When the O-Si pair (O_C–Si_C) in 4H-CSi (4H polytype, charge 0, on the C site with 4 Si at 1.89 Å, atom: O with 2 Si at 1.67 Å, part of the defect) is calculated with r²SCAN ΔSCF (remark: such values missed their lab check), the O 1s XPS chemical shift vs. O on the C site (q = +2) is -2.81 eV, the initial-state contribution to the O 1s core-level shift relative to substitutional O on the C site in charge state +2 is -3.39 eV and the O 1s XPS shift due to final-state effects (referenced to oxygen substituting for carbon in the +2 charge state) is 0.58 eV.